According to rev-vdW-DF2, adsorbed SiHOC(CF3)(CHC(CF3)(O)) on Ir(111) has a Si-H bond length of the adsorbed species of 1.49 Å and a r_max(C–F), adsorbate-internal bonds of 1.37 Å. According to harmonic transition-state theory on rev-vdW-DF2, the reaction TiCpCl3* → TiCl3* + (Cp)* on Al-terminated γ-TiAl(110) (remark: this method missed its lab check on barriers; DFT didn't follow the whole path; the saddle is mainly another motion than the bond's breaking) has a log10 of the forward rate constant in s⁻¹ at 200 °C of 2.4, a log10 of the forward rate constant in s⁻¹ at 300 °C of 4.0, a log10 of the forward rate constant in s⁻¹ at 400 °C of 5.2, a lg(k_rev/s⁻¹) at 300 °C, site-normalised, unit coverages of 0.7 and a reactive sticking coefficient at 300 °C (log10) of -5.0. According to transition-state theory on HSE06-D3(BJ)//r²SCAN+rVV10, the reaction Mo(MeCp)(CO)2(NO) → Mo(MeCp)(CO)(NO)* + CO (Mo(MeCp)(CO)2(NO) = dicarbonyl(methylcyclopentadienyl)(nitrosyl)molybdenum) at a full inhibitor layer of bis(dimethylamino)dimethylsilane (bound by SiMe2(NMe2)2 + H* → SiC4H12N* + C2H7N; 1.8 per nm²) on amorphous Al2O3 with 7.2×10¹⁴ OH/cm² (surface cell area 1.11 nm², p = 10 Pa) (remark: not checked against measurements; an unconfirmed saddle; one patch of a glass that a learned potential made; the slab has a lower form; with estimated vibrations) has a log10 of the surface reaction rate constant relative to the adsorbed state, k in s⁻¹, T = 250 °C of -8.7. According to BEEF-vdW on rescaled rev-vdW-DF2 geometries, H in place of one Sc atom 4.9 Å below the Al/Sc-terminated Al3Sc(111) surface (H sits at the side of the vacancy, whose formation is included) (remark: the same calculation in rev-vdW-DF2 missed its lab check on pure metals) has a substitution energy (H taken from gaseous ½ H2, Sc returned to solid Sc) of 3.09 eV. At the ωB97M(2)//PBE0-D3(BJ) level, the gas-phase reaction GaCl2(dmae) → GaCl2 + dmae (dmae: 2-dimethylaminoethoxo) (remark: not checked against measurements) shows a reaction enthalpy for bond cleavage at 298 K of 481.1 kJ mol⁻¹. At the RPBE//rev-vdW-DF2 level, the reaction 1/4 NiSi(s) + SiHCl3(g) → 1/4 NiSi2(s) + 3/4 SiCl4(g) + 1/2 H2(g) (remark: not checked against measurements) shows a reaction energy (electronic) of 0.07 eV, a reaction free energy ΔG(T = 200 °C, pi = 1 bar for each gas) of 0.00 eV, a reaction free energy ΔG(T = 300 °C, pi = 1 bar for each gas) of -0.01 eV and a reaction free energy ΔG(T = 400 °C, pi = 1 bar for each gas) of -0.02 eV. According to r²SCAN+rVV10, Ti_W defect in a free-standing 2H-WSe2 monolayer (remark: such values missed their lab check) has a trap level Et − Ev (+/0) of -0.17 eV, a trap depth Ec − Et (+/0) of 1.87 eV, a (+1/0) charge transition level relative to the vacuum level of -5.52 eV, a trap level Et − Ev (0/−) of 0.63 eV, a trap depth Ec − Et (0/−) of 1.07 eV and a (0/-1) charge transition level relative to the vacuum level of -4.71 eV. According to optB88-vdW//rev-vdW-DF2, RuF3 adsorbed on Al-terminated RuAl(100) precovered with 4.7 I per nm² (1.07 nm² cell) (remark: the same calculation in rev-vdW-DF2 missed its lab check on clean surfaces; an adsorbed state may be short-lived) has a ΔE_ads relative to the clean surface (positive = weaker adsorption) of -0.01 eV. According to RPBE//rev-vdW-DF2, the Langmuir–Hinshelwood reaction between Al(N(CH3)2)3* and RhCl(CO)2* yielding Al(N(CH3)2)3Cl* and Rh(CO)2* on the Al/Rh-terminated RhAl(110) slab (remark: this method puts whole depositions too far uphill) has a reaction energy relative to isolated adsorbed species, without coadsorbate interactions of -0.11 eV. According to transition-state theory on PBEsol with r²SCAN+rVV10's prefactor, an individual ruthenium atom adsorbed on the (110) surface of copper under an equibiaxial compressive strain of 3% (remark: not checked against measurements; the adatom is metastable, as it's lower once it enters or rearranges the surface) has a hopping rate per path in the second easiest direction at 25 °C of 2.7e-26 s⁻¹, a hopping rate per path in the second easiest direction at 100 °C of 1.3e-18 s⁻¹, a hopping rate per path in the second easiest direction at 250 °C of 7.9e-10 s⁻¹ and a hopping rate per path in the second easiest direction at 400 °C of 5.7e-05 s⁻¹. At the RPBE//rev-vdW-DF2 level, NBN adsorbed on Rh(111) (remark: the same calculation in rev-vdW-DF2 missed its lab check) shows a formation energy (gas-phase references: NH3, BH3, H2) of 1.04 eV. At the harmonic transition-state theory on RPBE//rev-vdW-DF2 level, the reaction Ru(cymene)(chd)* → Ru(chd)* + cymene* on Ru(0001) precovered with 0.6 cymene per nm² (1.59 nm² cell, chd: 1,3-cyclohexadiene, cymene: p-cymene) (remark: the barrier may be too high, as the path starts above the reactants' lowest state; any barrier to entering the layer is left out; may be too fast, as any rise to the separated fragments isn't counted) shows a log10 of the reactive sticking coefficient at 300 °C, neglecting site blocking by the layer of -25.9. At the HSE06 ΔSCF on r²SCAN geometries level, a Li-on-Zn substitution in InGaZnO4 (P2/m) (Ga and Zn ordered in rows, charge -1, atom: O with 2 Ga at 1.87 Å, 1 Li at 2.02 Å and 1 Zn at 2.25 Å, 2.0 Å from the defect) (remark: such values missed their lab check) shows an O 1s core-level shift relative to the same site in the perfect crystal of -0.78 eV and a ΔEB(O 1s) relative to the perfect-crystal O site average of -0.51 eV. According to r²SCAN+rVV10, SiMe3(OMe) adsorbed on bare θ-TaN(0001), ending in Ta (1.12 intact molecules per nm²) (remark: the surface is metastable, as it has a lower form; at best metastable, as a reacted form is lower in r2SCAN+rVV10) has a shortest C_ads–Ta_surf bond distance of 2.64 Å, a shortest O_ads–Ta_surf bond distance of 2.15 Å, a shortest H_ads–Ta_surf bond distance of 2.05 Å, a largest change in Si-O bond length on adsorption of 0.069 Å, a largest change in Si-C bond length on adsorption of 0.050 Å and a largest change in C-H bond length on adsorption of 0.049 Å. At the a collision-limit estimate on ωB97M(2)//PBE0-D3(BJ) level, the gas-phase reaction CrO2(OiPr)2 → CrO2(OiPr) + OiPr (remark: not checked against measurements) shows a log10 of an upper bound on the high-pressure rate constant in s⁻¹ at 200 °C of -18.6, a log10 of an upper bound on the high-pressure rate constant in s⁻¹ at 300 °C of -11.6 and a log10 of an upper bound on the high-pressure rate constant in s⁻¹ at 400 °C of -6.8. At the r²SCAN+rVV10 with PBEsol's Born charges and ε∞ level, rutile-type TiO2 with 2 substitutional La on the Ti sublattice and 1 vacancy on the O sublattice per 8-formula-unit cell (lowest-energy config. found, film: (110), biaxial strain: 0%, SG P1, axes: ideal rutile with a ≤ b, single domain, const. strain, T = 0 K) (remark: this method missed its lab check; the rutile cell is partly reconstructed; for one orientation of the dopants; undoped rutile TiO2 comes out much too soft) shows a lowest eigenvalue of ε(0) of 13.7, a second-largest eigenvalue of the total (electronic + ionic) dielectric tensor of 25.5 and a largest eigenvalue of the static dielectric tensor of 32.0. At the PBE0-D3(BJ)//ωB97X-D3(BJ) level, gaseous IrCl(NH2)⁺ (triplet, cation of: amidochloroiridium) (remark: the singlet is spin-contaminated, so the true gap is probably about twice this) shows a ΔE(triplet → singlet) excluding zero-point energy of 0.21 eV. At the PBEsol + Boltzmann transport with a constant relaxation time level, CaIn (Pm-3m) (structure optimized with r2SCAN) (remark: the same calculation in r2SCAN missed its lab check on Hall coefficients for a constant mean free path; the lattice has imaginary phonons at 295 K in one or more functionals; the mean Hall coefficient's sign depends on the scattering that is assumed) shows an ordinary Hall coefficient R0 in the weak-field limit at 295 K (negative for electron-like carriers) of -0.025 ×10⁻¹⁰ m³/C. At the r²SCAN level, interstitial H in amorphous Ga-Zn oxide (Ga:Zn = 1:2) (156-atom sample no. 6, Fermi level at the conduction band minimum, against ½H2) (remark: a learned potential made the glass; not checked against measurements) shows a site-minimum formation energy, charge +1 of -0.77 eV and a most-stable-site formation energy (charge -1, only hydridic H counted at -1) of 0.04 eV. At the DD-PBE0 on HSE06 geometries level, Mg at a substitutional site in c-Si (charge 0, spin 1, about C3v symmetry, nucleus: Si with 4 Si at 2.35 to 2.36 Å, 3.69 Å from the atom with the most spin, mean of 6 alike) shows a site spin magnetisation (Voronoi-cell integration) of 0.033 electrons. At the RPBE + dilute-defect thermodynamics level, Ca on the Si site in CaSi (Cmcm) (remark: not checked against measurements) shows an effective defect formation energy E_f,eff from the local Arrhenius slope of concentration at 300 °C, stoichiometric compound of 3.15 eV, an apparent defect formation energy at 300 °C, 0.2 at.% excess Ca of 0.70 eV and an apparent defect formation energy at 300 °C, 0.2 at.% excess Si of 5.14 eV. According to HSE, the tetragonal polymorph of ZrO2 (P42/nmc) with 6.25% of its cation sites taken by Lu and 6.25% by Nb (zero external stress, random alloy modelled by one Zr28Lu2Nb2O64 SQS) (remark: not checked against measurements) has a calculated band-gap energy (counting any defect levels) of 4.97 eV. At the DD-PBE0 level, oxygen vacancy (V_O) in amorphous gallium zinc oxide with Ga:Zn = 1:1 (realization no. 7 of the 162-atom cell) (remark: a learned potential made the glass; not checked against measurements) shows a percolation threshold energy for long-range hopping above the most stable site, charge state +2 of 1.89 eV. According to rev-vdW-DF2 on r²SCAN+rVV10 geometries, one N2 molecule in porous organosilicate glass (SiCOH) with two methyl groups to three Si (modelled as Si27C18O45H54) (at one cell's bottleneck, centred 2.7 Å from the nearest atom of the undisturbed glass, closest contact N to H 2.87 Å) (remark: not checked against measurements; the glass is a bond-switching model; the top is approximate, as no saddle converged) has an activation energy of permeability (peak of the lowest-barrier path across the glass, gas-phase reference) of -0.14 eV and an overall diffusion barrier along the optimal minimum-energy path (MEP) through the glass, referenced to the lowest-energy site of 0.07 eV. At the r²SCAN+rVV10 level, hydroxylated monoclinic HfO2(-111), with 2.3 terminal OH and 2.3 bridging OH per nm², after replacing 4.6 OH per nm² by Cl (lateral cell area of 1.31 nm²) (remark: from a provisional projection) shows an initial mean ICOHP of intact Hf–O backbonds, surface Hf later bonded to 1 added Cl of -4.22 eV and an ICOHP_avg,after of retained Hf–O back bonds for surface Hf coordinated by 1 added Cl of -4.40 eV. At the scalar-relativistic Hartree-Fock level, an isolated neutral Al–Tc atom pair (state: lowest found, energy reference: free atoms) (remark: not checked against measurements) shows an interatomic potential at 0.5 Å of 1086.0 eV, an interatomic potential at 0.6 Å of 612.7 eV, an interatomic potential at 0.7 Å of 374.9 eV, an interatomic potential at 0.8 Å of 242.4 eV, an interatomic potential at 0.9 Å of 158.7 eV and an interatomic potential at 1 Å of 103.4 eV. At the HSE level, V_O–N complex near the a-Al2O3/a-InGa3Zn2O8 interface (depth in a-InGa3Zn2O8 = 4.9 Å, relative to interface 1) (remark: one site in one model) shows a total spin magnetic moment (q = +1) of 0.00 Bohr magnetons, a shortest bond distance from the N atom, to a neighbouring O, charge state +1 of 1.529 Å and a net atomic charge on the N atom from IAO population analysis, charge state +1 of -0.70 e. At the DFT-LDA level, polar orthorhombic (Pca21) ZrO2 with Zn on 3.12% of the cation sites and compensating vacancies on 1.56% of the O sites (stress-free, one quasi-random Zr31ZnO63 cell, single domain, axis 1 the long one and 3 along the polarization as counted from fluorite) (remark: not checked against measurements) shows a stiffness matrix element C44 of 79 GPa, a stiffness matrix element C55 of 82 GPa and a stiffness matrix element C66 of 117 GPa. At the r²SCAN with semicore states level, an O atom (bonded to 2 In and 1 Ga at 1.82 to 2.13 Å) in amorphous In-Ga-Zn oxide (In:Ga:Zn = 2:1:2) (defect-free, quenched sample 4) (remark: such values missed their lab check; a learned potential made the glass) shows a ¹⁷O QCC (C_Q) of 5.04 MHz. At the rev-vdW-DF2 level, SiCl(CH3)3 adsorbed on the Co(0001) surface (remark: this method missed its lab check) shows a chemisorption or physisorption energy (negative if bound) of -0.55 eV and a ΔE_form (ref. CH4(g), SiH4(g), HCl(g), H2(g)) of -0.89 eV. At the r²SCAN-D4//ωB97X-D3(BJ) level, the FeF2⁺ + CO + 2e⁻ channel in electron ionization of gas-phase FeF2(CO) (remark: not checked against measurements) shows a thermodynamic energy threshold E_thr at 0 K of 11.00 eV. At the PBE0-D3(BJ)//ωB97X-D3(BJ) level, the gas-phase dissociative ionization e⁻ + Ru(Me-amd) → Ru + Me-amd⁺ (rearranged) + 2 e⁻ (Me-amd: N,N'-dimethylacetamidinato) (remark: not checked against measurements; a ground state's spin is unsure; an atom's spin-orbit lowering may be too small) shows a thermodynamic energy threshold E_thr at 0 K of 10.87 eV.